Computed values

1. ruthenium in P63/mmc, substitutional-interstitial W-O pair (W on the Ru site), 96-atom host supercell: r²SCAN (remark: not checked against measurements; the interaction reaches far, so further shells and periodic images may matter) binding energy of the lowest-energy configuration found (positive = attractive) 0.378 eV
2. free-standing (100) nanosheet of β-Ga2O3 (C2/m) containing 6 layers of cations, indexed on a 12.2 × 3.0 × 5.8 Å cell, 2×1 cell, bare, doped with 2 N for O and 1 O vacancy per 35 Å² cell, dopants in the outermost cation layer: one-shot HSE06 on r2SCAN+rVV10 orbitals and geometries (remark: not checked against measurements; the k-mesh can miss a band edge) ionization energy of the surface near the dopants 7.25 eV, ionisation energy of the far face 6.48 eV, χ (dopant-side surface) 4.83 eV, surface electron affinity on the side of the slab furthest from the dopant atoms 4.05 eV, computed energy gap (counting any surface states) 2.42 eV
3. CH2CH2I adsorbed on Rh(111) precovered with 1.3 hfac per nm², 1.57 nm² cell, hfac: hexafluoroacetylacetonate: optB88-vdW//rev-vdW-DF2 (remark: the same calculation in rev-vdW-DF2 missed its lab check on clean surfaces; an adsorbed state may be short-lived) formation energy taking CH4(g), HI(g) and H2(g) as reference states 0.25 eV
4. pentatitanium trisilicide in P63/mcm, fluorine diffusing interstitially, highest saddle point along the three-dimensional migration path, F adjacent to 2 Si and 3 Ti: r²SCAN shortest F-Si interatomic distance 1.84 Å, shortest F-Ti interatomic distance 2.05 Å, separation of the fluorine atom from the closest ideal F-neighboring silicon lattice site 1.36 Å, fluorine hopping distance 1.51 Å
5. the aqueous cleavage of the Si-Si bond of Si(OH)F-Si on an edge of a ten-atom cage cut from silicon and capped with H, as on a (100) face (a cluster model of silicon) by HF2⁻ with NH4⁺, 3 further explicit waters, etchant at 1 mol/L, its parts already together, associative path: r2SCAN-D4/SMD//B3LYP-D4 (remark: this method missed its lab check; the change with temperature is unreliable) log10(k_Eyring/s⁻¹) per bond at 80 °C with 1 mol/L pre-associated etchant 4.6
6. tetragonal hafnium oxide, vanadium replacing hafnium, Δμi = 0 for all elements, relative to the elemental phases: rev-vdW-DF2 with HSE06 band edges (remark: not checked against measurements) defect formation enthalpy with the Fermi energy at midgap 4.16 eV, most stable charge state with the Fermi level at midgap 0.00 e
7. a W vacancy near the interface of amorphous Al2O3 on monolayer WSe2, 3.2 Å into the monolayer WSe2 from interface 2, at a site bonded to 6 Se: HSE06+D3(BJ) (remark: one site in one model; includes a wider rearrangement of the stack; the carrier is trapped on other atoms nearby; not converged with the cell's size; a broken-symmetry spin state; this method missed its lab check) trap level Et(-1/-3) measured from EV of the WSe2 monolayer 1.01 eV, EC − ε(-1/-3) for monolayer WSe2 0.74 eV, (-1/-3) charge transition level above the a-Al2O3 VBM 3.20 eV, thermodynamic transition level (-1/-3), energy below the conduction band minimum of amorphous Al2O3 2.24 eV
8. substitution of C3H3N2⁻ for H2O in aqueous [Ir(H2O)6]³⁺ to form [Ir(C3H4N2)(OH)(H2O)4]²⁺, ligand, in any protonation state: imidazole: ωB97M-V/C-PCM//B3LYP-D4 with no outer waters (remark: the same calculation in ωB97M-V/SMD missed its lab check) log K for binding at 25 °C 44.6
9. wurtzite ZnO in P63mc, Ir on Zn's site, charge +1, spin 1, about Cs symmetry, nucleus: Zn with 4 O at 1.96 to 1.99 Å, 3.19 Å from the atom with the most spin, mean of 2 alike: PBEsol on HSE06 geometries ⁶⁷Zn electric quadrupole coupling e²qQ/h 8.64 MHz, Voronoi spin population of the atom 0.015 electrons
10. NiAl in Pm-3m, adsorbed atomic O on the (110) surface, unreconstructed, with the step along [1-11], on the vicinal (5 4 -1) surface with terraces 10.5 Å wide, one O per 9.9 Å of step: RPBE on rescaled PBEsol geometries (remark: the same calculation in r2SCAN+rVV10 missed its lab check) energy gain on moving from the preferred terrace site to the preferred step site (positive if more stable at the step) 0.27 eV, shift in step-edge energy per unit length for terrace-to-step transfer of oxygen -27 meV/Å, log₁₀(θ_step/θ_terrace) for the most favorable step and terrace sites in the dilute Boltzmann limit at 25 °C 4.6, log₁₀(θ_step/θ_terrace) for the most favorable step and terrace sites in the dilute Boltzmann limit at 200 °C 2.9, log₁₀(θ_step/θ_terrace) for the most favorable step and terrace sites in the dilute Boltzmann limit at 400 °C 2.0
11. rutile GeO2:Sn (P42/mnm) with Sn_Ge on 4.17% of Ge sites, 1.5×10²¹ cm⁻³, periodically repeated neutral dopants, lattice constants fixed at the undoped r2SCAN values, no SOC: LAK on r2SCAN geometries (remark: not checked against measurements) ratio of doped to pristine conduction band velocity where EF would lie with one electron per dopant, corrected for the array's zone folding 0.99, spectral weight of the unfolded conduction band at the level corresponding to one electron per dopant 99 %, Sn contribution to the conduction band at the energy reached by filling it with one electron per dopant 1.4 %, conduction-band character from the original atom on the dopant site before substitution, at the one-electron-per-dopant Fermi level 2.4 %
12. Ru(EtCp)2 adsorbed on bare cubic TaN(100), distorted, adsorbed as the whole molecule, 0.65 per square nanometre: vdW-DF2 (remark: partly dissociated, with a bond stretched by over 18%; the thin slab distorts; the surface is metastable, as it has a lower form; a bond of the surface opens) shortest adsorbate–surface Ru–Ta distance 2.31 Å
13. the reactant complex of the gas-phase protolysis Ta(CH3O)3(OH)2 + H2O → Ta(CH3O)2(OH)3 + CH3OH, singlet: PBE0-D3(BJ)//ωB97X-D3(BJ) (remark: not checked against measurements) ΔH(298 K) relative to separated reactants -39.1 kJ/mol
14. bare MgO(100) surface, reaction MgCl2(PEt3)* + PEt3(g) → MgCl2(PEt3)2* at a top Mg atom (originally bonded to 5 O), 1.41 nm² supercell: HSE06-D3(BJ)//r2SCAN+rVV10 (remark: not checked against measurements; a state may be metastable; crowded by its periodic images) ligand uptake energy (negative = exothermic) -0.78 eV
15. amorphous Ga-Zn oxide (Ga:Zn = 2:1), O atom (bonded to 3 Ga; 2.85 Å from the defect) at an O vacancy with one H 3.5 Å away (charge -1; as H on metal; the missing O was bonded to 2 Ga and 1 Zn; the metals nearest to the vacant site are Ga at 1.3 Å, Ga at 1.8 Å, Zn at 2.1 Å, Ga at 3.2 Å and Ga at 3.5 Å): r²SCAN (remark: not checked against measurements; a learned potential made the glass; metals trap two of the electrons; without the cell's charged background, about 0.2 eV higher per unit of positive charge; with the core hole its sign may differ) initial-state oxygen 1s core-electron binding energy minus its mean value in the film without defects 0.17 eV, initial-state contribution to the O 1s binding energy shift, referenced to the same atom with no defect present -0.24 eV
16. gaseous TeI3, name: tellurium triiodide: G0W0@ωB97X-D3(BJ)//ωB97X-D3(BJ) (remark: not checked against measurements) binding energy of occupied level 1 counted down from the HOMO, degenerate levels counted once 8.1 eV, binding energy of occupied level 2 counted down from the HOMO, degenerate levels counted once 9.1 eV, binding energy of occupied level 3 counted down from the HOMO, degenerate levels counted once 9.4 eV, binding energy of occupied level 4 counted down from the HOMO, degenerate levels counted once 9.6 eV, binding energy of occupied level 5 counted down from the HOMO, degenerate levels counted once 9.9 eV, binding energy of occupied level 6 counted down from the HOMO, degenerate levels counted once 10.0 eV